Computed values

Compound  Symmetry  System  Method  Remark  Result  observed
Ga2Mo2Hf  P4/mbm, tetragonal  -  PET-MAD-S 1.6 (machine-learned potential)  -  formation energy per atom -0.28 eV atom⁻¹  -
CoTi3Zr3S2  P-62m, hexagonal  -  DFT-HSE06  -  elastic stiffness constant C33 260.9 GPa; elastic stiffness constant C44 112.8 GPa; highest Γ-point phonon frequency of the simulation cell 304.7 cm⁻¹; Poisson's ratio from the Hill-averaged bulk and shear moduli 0.254; longitudinal wave velocity of the polycrystalline aggregate 6.637 km s⁻¹; aggregate shear-wave velocity VS 3.814 km s⁻¹  -
Al4In2P3As3  P3m1, trigonal  gallium at the indium position (Ga_In) (next to 3 As and 1 P), substitution level 1/8  DFT-PBEsol  -  energy of substitution -0.48 eV  -
Pt8Fe  I4/mmm, tetragonal  -  MEAM (force field)  -  elastic stiffness constant C44 85.73 GPa; Poisson's ratio from the Hill-averaged bulk and shear moduli 0.384; longitudinal wave velocity of the polycrystalline aggregate 4.268 km s⁻¹; aggregate shear-wave velocity VS 1.850 km s⁻¹; elastic Debye temperature θD 254.0 K  -
NiTi3S6(11-20) surface  R-3, rhombohedral  t_film = 8.6 Å  DFT-r2SCAN  -  surface energy 0.65 J m-2  -
MgRhIn2  Cmcm  -  BEEF-vdW  -  density of states within about 0.4 eV of the Fermi energy 0.382 states/eV per atom  -
In5PAs2Sb2  Imm2  -  DFT-r2SCAN  -  formation energy per atom -0.31 eV atom⁻¹  -
FeCa2SbO6  P2_1/c, monoclinic  neutral calcium vacancy (V_Ca), periodic cell with 40 atoms  r2SCAN+rVV10  not the ground state  net spin magnetisation per cell 18 μ_B; maximum local spin moment 4.023 μ_B  -
Co2Ag2Cu  R3m  (11-20) surface, 8.0 Å film  vdW-DF-C09  -  net magnetic moment μ 0.67 μB per atom  -
Pt2LaGe(001) surface  Cmcm, orthorhombic  t_film = 12.5 Å  SCAN+rVV10  -  work function Φ 3.63 eV  -
FeTi3N  Cmcm, orthorhombic  -  DFT-PBEsol  -  density of states within about 0.4 eV of the Fermi energy 0.765 states/eV per atom  -
Cu5Ta  P4/mmm, tetragonal  -  DFT-PBEsol  -  softest optical mode frequency at q = 0 (negative if unstable) 91.78 cm⁻¹  -
Au (gold)  Im-3m, cubic  (311)-oriented surface, t_film = 6.4 Å  DFT-HSE06  doubtful: it includes the strain energy of another functional's geometry  surface energy 0.88 J m-2  Au (Fm-3m): mean surface energy 1.41 J/m² (near melting point)
Zr6CO2  -  (10-10) film, about 15 Å thick (on the ordered crystal's own axes), with N for the outermost O  DFT-PBEsol  -  density of states within about 0.2 eV of the Fermi energy 0.846 states/eV per atom  -
Cr5TlS8  C2/m, monoclinic  -  r2SCAN+rVV10  not the ground state  maximum local spin moment 2.904 μ_B  -
CaSr3Ba2  Amm2, orthorhombic  -  DFT-HSE06  -  isotropic shear modulus μ (Hill approximation) 5.24 GPa; Young's modulus (Voigt–Reuss–Hill average) 13.42 GPa; highest Γ-point phonon frequency of the simulation cell 98.66 cm⁻¹; energy of mixing ΔE_mix (reference states: Ba5Ca and Sr5Ca, both in space group P-62m) 8.913 meV atom⁻¹; Poisson's ratio from the Hill-averaged bulk and shear moduli 0.281; longitudinal wave velocity of the polycrystalline aggregate 2.511 km s⁻¹  -
TiHf3Se8  P2/m, monoclinic  2D sheet, 1L nanosheet  HSE06+D3  -  E_vac − E_CBM 5.05 eV  -
CdCa2O3(001) surface  Immm, orthorhombic  t_film = 15.0 Å  DFT-r2SCAN  -  valence band maximum below the vacuum level 3.49 eV  -
Co2Mo2W(110) surface  I4mm, tetragonal  t_film = 8.8 Å  DFT-r2SCAN  doubtful  work function Φ 4.89 eV  -
InZr2Mg(100) surface  I4/mmm, tetragonal  t_film = 10.9 Å  DFT-r2SCAN  -  mean nearest-neighbor separation 3.067 angstrom; z_max − z_min of the slab's atomic positions 8.933 angstrom; shortest interatomic distance d_min 3.020 angstrom  -
Ru5WSc4(101) surface  P4/mmm, tetragonal  t_film = 12.3 Å  DFT-PBEsol  -  density of states within about 0.2 eV of the Fermi energy 0.733 states/eV per atom  -
Ga6CrLa2(110) surface  Fm-3m, cubic  t_film = 9.4 Å  DFT-HSE06  not the ground state  density of states within about 0.2 eV of the Fermi energy 0.363 states/eV per atom; spin polarization near the Fermi level -7.70 %; maximum local spin moment 3.920 μ_B  -
Co4Al3SiGe4  I-42m  -  PET-OMat-S (machine-learned potential)  -  aggregate shear-wave velocity VS 2.686 km s⁻¹; elastic Debye temperature θD 366.4 K  -
Bi2CsBr7  P-1, triclinic  lead at the bismuth position (Pb_Bi) (site 2 of 2), substitution level 1/8  DFT-r2SCAN  -  net spin magnetisation per cell 1 μ_B; maximum local spin moment 0.177 μ_B  -